Calculated properties

With r²SCAN, we obtain for Rb₄MgTi₄Te₉ (R3m, no. 160) a density ρ of 4.82 g/cm3, a decomposition energy ΔEd (compound minus competing phases) of 64 meV atom⁻¹, a cohesive energy of 3.44 eV/atom and a N(EF) of 0.11 per eV per atom.
With r²SCAN, we obtain for MgB₂C₂ (Pnnm, no. 58) a density ρ of 3.12 g/cm3 and a cohesive energy of 5.46 eV/atom.
With r2SCAN+U, we obtain for Cu₂O(SeO₃) (P4₁, no. 76) a density ρ of 5.32 g/cm3 and a decomposition energy ΔEd (compound minus competing phases) of 58 meV atom⁻¹.
With r²SCAN, we obtain for BaBiSnF₇ (R-3, no. 148) a density ρ of 5.80 g/cm3, a decomposition energy ΔEd (compound minus competing phases) of 37 meV atom⁻¹ and a cohesive energy of 4.39 eV/atom.
Calculations on LaYTiO₅ (P2₁/c, no. 14) with r²SCAN yield a density ρ of 5.90 g/cm3, a decomposition energy ΔEd (compound minus competing phases) of 80 meV atom⁻¹ and a cohesive energy of 7.00 eV/atom.
With r2SCAN+rVV10, we obtain for ZrTaV2Se6 (P3) a density ρ of 6.77 g/cm3, a decomposition energy ΔEd (compound minus competing phases) of 42 meV atom⁻¹, a cohesive energy of 5.20 eV/atom and a N(EF) of 0.25 per eV per atom.
With r²SCAN, we obtain for InAlN2 (Pca21) a density ρ of 5.57 g/cm3 and a cohesive energy of 4.73 eV/atom.
With r²SCAN, we obtain for IrSiO₄ (P1, no. 1) (non-spin-polarized) a density ρ of 6.98 g/cm3, a cohesive energy of 5.78 eV/atom and a N(EF) of 0.255 per eV per atom.
Calculations on InO (I4/mmm) with r²SCAN yield a density ρ of 5.97 g/cm3 and a cohesive energy of 4.17 eV/atom.
Calculations on YVCo3 (P3m1) with r²SCAN yield a density ρ of 7.43 g/cm3, a decomposition energy ΔEd (compound minus competing phases) of 124 meV atom⁻¹, a cohesive energy of 4.62 eV/atom and a N(EF) of 0.82 per eV per atom.
With r²SCAN, we obtain for Fe₂Nb₄O₁₃ (Cmmm, no. 65) a density ρ of 4.61 g/cm3, a decomposition energy ΔEd (compound minus competing phases) of 71 meV atom⁻¹ and a cohesive energy of 6.29 eV/atom.
Calculations on YCu5O4 (P2/c) with r2SCAN+rVV10 yield a density ρ of 5.84 g/cm3, a decomposition energy ΔEd (compound minus competing phases) of 62 meV atom⁻¹ and a cohesive energy of 4.96 eV/atom.